At the DFT (r2SCAN) level, Ag₃In₂Sn [P4/mmm] (uniaxially strained by +0.75% along [100]) shows a V/N of 20.9 Å3/atom.

According to DFT (PBEsol), AgCu₂Au [P3m1] has a V/N of 14.3 Å3/atom.